First-principles data

| Compound | Space group | System | Functional | Remark | Result |
|---|---|---|---|---|---|
| monoclinic Nb5V | C2/m | substitutional tantalum impurity at the niobium site (Ta_Nb) (site 3 of 3), 1-in-20 replacement | PET-OMAD-S (machine-learned potential) | - | energy of substitution 0.00 eV |
| NbCuAl | I4mm | (110) surface, 12.2 Å film | r2SCAN | - | density of electronic states g(E) within roughly 0.2 eV on either side of the Fermi level 0.483 states/eV per atom |
| hexagonal Y2SnN(11-20) | P6_3/mmc | d_slab = 8.7 Å | r2SCAN+SOC | - | density of electronic states g(E) within roughly 0.2 eV on either side of the Fermi level 0.558 states/eV per atom |
| MgZn3Se4 | P-43m | neutral Zn vacancy, 32-atom cell | HISS | doubtful | total magnetic moment per cell 0.250 μ_B; highest spin magnetic moment among all atomic sites 0.043 μ_B |
| tetragonal Y2IrIn(110) | P4/mmm | d_slab = 7.3 Å | PBEsol | - | density of electronic states g(E) within roughly 0.2 eV on either side of the Fermi level 0.795 states/eV per atom |
| tetragonal Ru3GeSi2(110) | P4/mmm | d_slab = 4.2 Å | HSE06 | - | E_vac − E_F 4.71 eV |
| monoclinic Ti3Si5C8 | Pm | substitutional aluminum impurity at the silicon site (Al_Si) (site 4 of 5), 1-in-10 replacement | r2SCAN+D3(BJ)-ATM | - | total magnetic moment per cell 1 μ_B; highest spin magnetic moment among all atomic sites 0.225 μ_B |
| tetragonal CuMn5S8 | I-4m2 | substitutional aluminum impurity at the manganese site (Al_Mn) (4-fold site), 1-in-10 replacement | PBEsol | - | density of electronic states g(E) within roughly 0.4 eV on either side of the Fermi level 0.600 states/eV per atom; electron spin polarization in an energy window around E_F -53.69 %; total magnetic moment per cell 12.22 μ_B; highest spin magnetic moment among all atomic sites 3.418 μ_B |
| trigonal RbAg3Te2 | P-3m1 | neutral hydrogen interstitial (H_i), 36-atom simulation cell | HSE06 | - | calculated max. energy gap near E_F 1.226 eV; calculated HOMO-LUMO energy gap ΔE_HL 0.932 eV; total magnetic moment per cell 1 μ_B; highest spin magnetic moment among all atomic sites 0.219 μ_B |
| InAlO3 | - | thin (100)-oriented layer, slab thickness of about 10 Å, surface indexed in the ordered cell | PBEsol | - | E_vac − E_VBM 6.79 eV |
| monoclinic Ag2CuIn4(001) | C2/m | d_slab = 10.8 Å | PBEsol | - | surface energy 0.74 J/m^2 |
| monoclinic Ru2O5(001) | C2/m | d_slab = 9.7 Å | WC | - | E_vac − E_F 6.29 eV |